Computed values

Ag2HgSnS4 [Pmn21, No. 31] by r2SCAN+rVV10 and r2SCAN => elastic modulus c44 9.9 GPa, elastic modulus c55 10.4 GPa, elastic modulus c66 9.9 GPa
Sn2Se3S [Pm, No. 6] by r2SCAN+rVV10 and r2SCAN => elastic modulus c11 27.5 GPa, elastic modulus c12 12.2 GPa, elastic modulus c13 12.4 GPa, elastic modulus c22 116 GPa, elastic modulus c23 31.6 GPa, elastic modulus c33 117 GPa
LaYSb2O8 [I-4, No. 82] by DFT (r2SCAN) => elastic modulus c11 229 GPa, elastic modulus c12 122 GPa, elastic modulus c13 78.6 GPa, elastic modulus c33 189 GPa, elastic modulus c44 37.6 GPa, elastic modulus c66 45.6 GPa
Sb2O2(SO4) [P21212, No. 18] by r2SCAN+rVV10 and r2SCAN => elastic modulus c11 70.4 GPa, elastic modulus c12 17.4 GPa, elastic modulus c13 10.7 GPa, elastic modulus c22 74.9 GPa, elastic modulus c23 18.4 GPa, elastic modulus c33 36.4 GPa
Ca2MgBi2 [Cmc21, No. 36] by r2SCAN+rVV10 and r2SCAN => elastic modulus c44 17.2 GPa, elastic modulus c55 30.0 GPa, elastic modulus c66 34.1 GPa
Nb2P4O15 [P21, No. 4] by DFT (r2SCAN) => elastic modulus c11 149 GPa, elastic modulus c12 26.6 GPa, elastic modulus c13 17.7 GPa, elastic modulus c22 54.7 GPa, elastic modulus c23 26.3 GPa, elastic modulus c33 47.6 GPa
Ag2In2Se3S [C2, No. 5] by r2SCAN+rVV10 and r2SCAN => elastic modulus c11 60.5 GPa, elastic modulus c12 39.8 GPa, elastic modulus c13 21.0 GPa, elastic modulus c22 60.2 GPa, elastic modulus c23 34.0 GPa, elastic modulus c33 38.8 GPa
Al3CrS6 [R3, No. 146] by r2SCAN and HSE06 => elastic modulus c11 173 GPa, elastic modulus c12 47.8 GPa, elastic modulus c13 35.1 GPa, elastic modulus c33 138 GPa, elastic modulus c44 40.2 GPa, elastic modulus c14 0.3 GPa
Ca3SiO5 (C3S) [P63mc, No. 186] by DFT (r2SCAN) => elastic modulus c11 211 GPa, elastic modulus c12 82.1 GPa, elastic modulus c13 61.3 GPa, elastic modulus c33 141 GPa, elastic modulus c44 49.7 GPa
Ba2MgSbAs [Cmc21] by r2SCAN+rVV10 and r2SCAN => elastic modulus c44 19.5 GPa, elastic modulus c55 27.1 GPa, elastic modulus c66 24.7 GPa
Zn3CoAl8O16 [P-4m2, No. 115] by r2SCAN+U and HSE06 => elastic modulus c11 382 GPa, elastic modulus c12 88.7 GPa, elastic modulus c13 168 GPa, elastic modulus c33 303 GPa, elastic modulus c44 147 GPa, elastic modulus c66 67.6 GPa
BaSc2F8 [C2, No. 5] by DFT (r2SCAN) => elastic modulus c11 81.9 GPa, elastic modulus c12 36.2 GPa, elastic modulus c13 27.0 GPa, elastic modulus c22 74.2 GPa, elastic modulus c23 35.4 GPa, elastic modulus c33 85.0 GPa